According to r2SCAN meta-GGA, monoclinic Ba$_6$O$_5$F (C2/m, monoclinic) (T/K = 300) (remark: metallic, and in good metals electrons carry most of the heat; the lattice part leaves out scattering by electrons, so may be too high) has a lattice thermal conductivity κ$_L$ of an individual 100 nm crystallite along the a axis of 2.4 W m⁻¹ K⁻¹, a lattice thermal conductivity κ$_L$ of an individual 100 nm crystallite along the b axis of 2.2 W m⁻¹ K⁻¹ and a κ$_L$ along c in a single 100 nm grain of 2.4 W m⁻¹ K⁻¹.
According to r2SCAN meta-GGA, NaSr2IO6 (P21/c) (at 600 K) has a lattice thermal conductivity κ$_L$ of an individual 100 nm crystallite along the a axis of 1.1 W m⁻¹ K⁻¹, a lattice thermal conductivity κ$_L$ of an individual 100 nm crystallite along the b axis of 0.91 W m⁻¹ K⁻¹ and a κ$_L$ along c in a single 100 nm grain of 1.1 W m⁻¹ K⁻¹.
According to r²SCAN+U, orthorhombic Li$_3$MnO$_4$ (Pmn2$_1$, orthorhombic) (T/K = 300) has a lattice thermal conductivity κ$_L$ of an individual 100 nm crystallite along the a axis of 10 W m⁻¹ K⁻¹, a lattice thermal conductivity κ$_L$ of an individual 100 nm crystallite along the b axis of 7.3 W m⁻¹ K⁻¹ and a κ$_L$ along c in a single 100 nm grain of 13 W m⁻¹ K⁻¹.
At the r2SCAN meta-GGA level, Bi2MoO6 (Pca21) (at 300 K) shows a lattice thermal conductivity κ$_L$ of an individual 100 nm crystallite along the a axis of 1.6 W m⁻¹ K⁻¹, a lattice thermal conductivity κ$_L$ of an individual 100 nm crystallite along the b axis of 0.98 W m⁻¹ K⁻¹ and a κ$_L$ along c in a single 100 nm grain of 1.9 W m⁻¹ K⁻¹.
According to r2SCAN meta-GGA, tetragonal CdGeN$_2$ (I$\bar{4}$2d, tetragonal) (T/K = 600) has a lattice thermal conductivity κ$_L$ of an individual 100 nm crystallite along the a axis of 5.6 W m⁻¹ K⁻¹, a lattice thermal conductivity κ$_L$ of an individual 100 nm crystallite along the b axis of 5.6 W m⁻¹ K⁻¹ and a κ$_L$ along c in a single 100 nm grain of 5.0 W m⁻¹ K⁻¹.
According to r²SCAN+rVV10, rhombohedral ordered Mg$_{0.5}$Hg$_{0.5}$Se (R3m, rhombohedral) (T/K = 300) has a lattice thermal conductivity κ$_L$ of an individual 100 nm crystallite along the a axis of 1.7 W m⁻¹ K⁻¹, a lattice thermal conductivity κ$_L$ of an individual 100 nm crystallite along the b axis of 1.7 W m⁻¹ K⁻¹ and a κ$_L$ along c in a single 100 nm grain of 0.54 W m⁻¹ K⁻¹.
At the r²SCAN+rVV10 level, orthorhombic Sc$_2$Te$_3$ (Fddd, orthorhombic) (T/K = 600) shows a lattice thermal conductivity κ$_L$ of an individual 100 nm crystallite along the a axis of 1.2 W m⁻¹ K⁻¹, a lattice thermal conductivity κ$_L$ of an individual 100 nm crystallite along the b axis of 1.3 W m⁻¹ K⁻¹ and a κ$_L$ along c in a single 100 nm grain of 1.2 W m⁻¹ K⁻¹.
At the r2SCAN meta-GGA level, orthorhombic Dy(SeO$_3$)Cl (Pnma, orthorhombic) (T/K = 300) shows a lattice thermal conductivity κ$_L$ of an individual 100 nm crystallite along the a axis of 0.89 W m⁻¹ K⁻¹, a lattice thermal conductivity κ$_L$ of an individual 100 nm crystallite along the b axis of 2.8 W m⁻¹ K⁻¹ and a κ$_L$ along c in a single 100 nm grain of 1.5 W m⁻¹ K⁻¹.
According to r2SCAN meta-GGA, trigonal MgBe$_2$As$_2$ (P$\bar{3}$m1, trigonal) (T/K = 300) has a lattice thermal conductivity κ$_L$ of an individual 100 nm crystallite along the a axis of 9.8 W m⁻¹ K⁻¹, a lattice thermal conductivity κ$_L$ of an individual 100 nm crystallite along the b axis of 9.8 W m⁻¹ K⁻¹ and a κ$_L$ along c in a single 100 nm grain of 5.9 W m⁻¹ K⁻¹.
At the r2SCAN meta-GGA level, CaAl2Si2O8 (P-3c1) (at 300 K) shows a lattice thermal conductivity κ$_L$ of an individual 100 nm crystallite along the a axis of 8.0 W m⁻¹ K⁻¹, a lattice thermal conductivity κ$_L$ of an individual 100 nm crystallite along the b axis of 8.0 W m⁻¹ K⁻¹ and a κ$_L$ along c in a single 100 nm grain of 4.3 W m⁻¹ K⁻¹.
At the r2SCAN meta-GGA level, monoclinic ThB$_4$O$_8$ (C2/c, monoclinic) (T/K = 600) shows a lattice thermal conductivity κ$_L$ of an individual 100 nm crystallite along the a axis of 3.7 W m⁻¹ K⁻¹, a lattice thermal conductivity κ$_L$ of an individual 100 nm crystallite along the b axis of 5.5 W m⁻¹ K⁻¹ and a κ$_L$ along c in a single 100 nm grain of 5.5 W m⁻¹ K⁻¹.
According to r2SCAN meta-GGA, orthorhombic In$_2$Ga$_3$P$_3$S$_3$ (Pmm2, orthorhombic) (T/K = 300) has a lattice thermal conductivity κ$_L$ of an individual 100 nm crystallite along the a axis of 8.3 W m⁻¹ K⁻¹, a lattice thermal conductivity κ$_L$ of an individual 100 nm crystallite along the b axis of 2.0 W m⁻¹ K⁻¹ and a κ$_L$ along c in a single 100 nm grain of 3.3 W m⁻¹ K⁻¹.
At the r2SCAN meta-GGA level, tetragonal Na$_4$NpO$_5$ (I4/m, tetragonal) (T/K = 300) shows a lattice thermal conductivity κ$_L$ of an individual 100 nm crystallite along the a axis of 2.9 W m⁻¹ K⁻¹, a lattice thermal conductivity κ$_L$ of an individual 100 nm crystallite along the b axis of 2.9 W m⁻¹ K⁻¹ and a κ$_L$ along c in a single 100 nm grain of 5.2 W m⁻¹ K⁻¹.
According to r2SCAN meta-GGA, ThWO4(TeO3) (P21/c) (at 300 K) has a lattice thermal conductivity κ$_L$ of an individual 100 nm crystallite along the a axis of 2.4 W m⁻¹ K⁻¹, a lattice thermal conductivity κ$_L$ of an individual 100 nm crystallite along the b axis of 1.3 W m⁻¹ K⁻¹ and a κ$_L$ along c in a single 100 nm grain of 1.1 W m⁻¹ K⁻¹.
According to r2SCAN meta-GGA, triclinic CuZn$_2$(PO$_4$)$_2$ (P$\bar{1}$, triclinic) (T/K = 600) has a lattice thermal conductivity κ$_L$ of an individual 100 nm crystallite along the a axis of 3.3 W m⁻¹ K⁻¹, a lattice thermal conductivity κ$_L$ of an individual 100 nm crystallite along the b axis of 2.7 W m⁻¹ K⁻¹ and a κ$_L$ along c in a single 100 nm grain of 2.3 W m⁻¹ K⁻¹.
At the r²SCAN+rVV10 level, rhombohedral InSbTe$_2$ (R3m, rhombohedral) (T/K = 300) shows a lattice thermal conductivity κ$_L$ of an individual 100 nm crystallite along the a axis of 0.69 W m⁻¹ K⁻¹, a lattice thermal conductivity κ$_L$ of an individual 100 nm crystallite along the b axis of 0.69 W m⁻¹ K⁻¹ and a κ$_L$ along c in a single 100 nm grain of 0.34 W m⁻¹ K⁻¹.
At the r²SCAN+rVV10 level, trigonal SrMg$_2$Sb$_2$ (P$\bar{3}$m1, trigonal) (T/K = 300) shows a lattice thermal conductivity κ$_L$ of an individual 100 nm crystallite along the a axis of 5.3 W m⁻¹ K⁻¹, a lattice thermal conductivity κ$_L$ of an individual 100 nm crystallite along the b axis of 5.3 W m⁻¹ K⁻¹ and a κ$_L$ along c in a single 100 nm grain of 5.0 W m⁻¹ K⁻¹.
According to r2SCAN meta-GGA, K2NiF4-type Ca2SiO4 (I4/mmm) (at 300 K) has a lattice thermal conductivity κ$_L$ of an individual 100 nm crystallite along the a axis of 13 W m⁻¹ K⁻¹, a lattice thermal conductivity κ$_L$ of an individual 100 nm crystallite along the b axis of 13 W m⁻¹ K⁻¹ and a κ$_L$ along c in a single 100 nm grain of 8.1 W m⁻¹ K⁻¹.
According to r2SCAN meta-GGA, orthorhombic Lu$_5$Y$_3$O$_{12}$ (I2$_1$2$_1$2$_1$, orthorhombic) (T/K = 300) has a lattice thermal conductivity κ$_L$ of an individual 100 nm crystallite along the a axis of 5.0 W m⁻¹ K⁻¹, a lattice thermal conductivity κ$_L$ of an individual 100 nm crystallite along the b axis of 4.8 W m⁻¹ K⁻¹ and a κ$_L$ along c in a single 100 nm grain of 4.8 W m⁻¹ K⁻¹.
According to r²SCAN+U, monoclinic CrNbO$_4$ (C2/m, monoclinic) (T/K = 600) has a lattice thermal conductivity κ$_L$ of an individual 100 nm crystallite along the a axis of 5.3 W m⁻¹ K⁻¹, a lattice thermal conductivity κ$_L$ of an individual 100 nm crystallite along the b axis of 9.0 W m⁻¹ K⁻¹ and a κ$_L$ along c in a single 100 nm grain of 5.4 W m⁻¹ K⁻¹.
At the r²SCAN+rVV10 level, tetragonal TbAgTe$_2$ (P$\bar{4}$2$_1$m, tetragonal) (T/K = 300) shows a lattice thermal conductivity κ$_L$ of an individual 100 nm crystallite along the a axis of 0.89 W m⁻¹ K⁻¹, a lattice thermal conductivity κ$_L$ of an individual 100 nm crystallite along the b axis of 0.89 W m⁻¹ K⁻¹ and a κ$_L$ along c in a single 100 nm grain of 0.68 W m⁻¹ K⁻¹.
According to r²SCAN+U, FeAlO3 (Pna21) (at 300 K) has a lattice thermal conductivity κ$_L$ of an individual 100 nm crystallite along the a axis of 5.6 W m⁻¹ K⁻¹, a lattice thermal conductivity κ$_L$ of an individual 100 nm crystallite along the b axis of 4.3 W m⁻¹ K⁻¹ and a κ$_L$ along c in a single 100 nm grain of 4.4 W m⁻¹ K⁻¹.
According to r2SCAN meta-GGA, perovskite DyGaO$_3$ (T/K = 300) has a lattice thermal conductivity κ$_L$ of an individual 100 nm crystallite along the a axis of 4.3 W m⁻¹ K⁻¹, a lattice thermal conductivity κ$_L$ of an individual 100 nm crystallite along the b axis of 4.8 W m⁻¹ K⁻¹ and a κ$_L$ along c in a single 100 nm grain of 4.4 W m⁻¹ K⁻¹.
According to r2SCAN meta-GGA, tetragonal HfTiSnO$_6$ (P4$_2$nm, tetragonal) (T/K = 600) has a lattice thermal conductivity κ$_L$ of an individual 100 nm crystallite along the a axis of 3.3 W m⁻¹ K⁻¹, a lattice thermal conductivity κ$_L$ of an individual 100 nm crystallite along the b axis of 3.3 W m⁻¹ K⁻¹ and a κ$_L$ along c in a single 100 nm grain of 3.1 W m⁻¹ K⁻¹.